Simulation summary

Q: What does r²SCAN give for neutral bismuth on the gold site in AuSnBi (space group F-43m, No. 216) (24-atom cell)?
A: The average outward displacement of the defect's nearest neighbors is 0.178 Å and the largest atomic shift in the host crystal is 0.184 Å.

Task: estimate the r²SCAN result for a neutral Mo vacancy (site 1 of 2) in NbMo5Pt2 (space group P-4m2) (32-atom cell).
Answer: average outward displacement of the defect's nearest neighbors -0.043 Å and largest atomic shift in the host crystal 0.126 Å

Task: estimate the r²SCAN result for a neutral manganese monovacancy in MnRhAsO (space group P4/nmm, No. 129) (32-atom cell).
Answer: average outward displacement of the defect's nearest neighbors 0.150 Å and largest atomic shift in the host crystal 0.201 Å

Task: estimate the r²SCAN result for a neutral As-on-Te antisite (site 2 of 2) in Sc6GeAs2Te3 (space group P-1) (36-atom cell).
Answer: average outward displacement of the defect's nearest neighbors -0.178 Å and largest atomic shift in the host crystal 0.188 Å

Q: What does r²SCAN give for neutral zinc on the cadmium site in CdZn3Se4 (space group R3m, No. 160) (32-atom cell)?
A: The average outward displacement of the defect's nearest neighbors is -0.145 Å and the largest atomic shift in the host crystal is 0.194 Å.

Task: estimate the r²SCAN result for a neutral copper monovacancy in Zr4NiCu (space group P4/mcc, No. 124) (24-atom cell).
Answer: average outward displacement of the defect's nearest neighbors -0.004 Å and largest atomic shift in the host crystal 0.051 Å

Q: What does GGA-PBEsol give for a neutral phosphorus monovacancy in CaRuFeP2 (space group I-4m2, No. 119) (25-atom cell)?
A: The average outward displacement of the defect's nearest neighbors is -0.017 Å and the largest atomic shift in the host crystal is 0.196 Å.

Task: estimate the r²SCAN result for neutral indium on the arsenic site (site 2 of 4) in In5AlAs4Sb2 (space group P3m1, No. 156) (36-atom cell).
Answer: average outward displacement of the defect's nearest neighbors 0.137 Å and largest atomic shift in the host crystal 0.173 Å

Task: estimate the r²SCAN result for a neutral Ti vacancy (next to 2 Bi and 10 Ti) in Ti7Bi (space group I4/mmm) (32-atom cell).
Answer: average outward displacement of the defect's nearest neighbors 0.018 Å and largest atomic shift in the host crystal 0.158 Å

Task: estimate the r²SCAN result for neutral gold on the antimony site in Au4In3Sb (space group I4/mmm, No. 139) (32-atom cell).
Answer: average outward displacement of the defect's nearest neighbors -0.057 Å and largest atomic shift in the host crystal 0.084 Å

Q: What does GGA-PBEsol give for a neutral manganese monovacancy in GdV4Mn3O12 (space group Im-3, No. 204) (40-atom cell)?
A: The average outward displacement of the defect's nearest neighbors is 0.182 Å and the largest atomic shift in the host crystal is 0.182 Å.

Task: estimate the r²SCAN result for a neutral La vacancy (next to 3 Pd) in La8PtPd5 (space group I-4) (28-atom cell).
Answer: average outward displacement of the defect's nearest neighbors 0.375 Å and largest atomic shift in the host crystal 1.441 Å